Calculated properties

Cr₂Ga₃Si (space group C2) by r²SCAN -> V/N 15 Å³ per atom
In₂CrO₃ (space group C2/m) by r2SCAN+U -> V/N 20 Å³ per atom
Y4Co5Ru (space group C2) by r²SCAN -> V/N 18 Å³ per atom
NiSi₂O₅ (space group P1) by r2SCAN+U -> V/N 14 Å³ per atom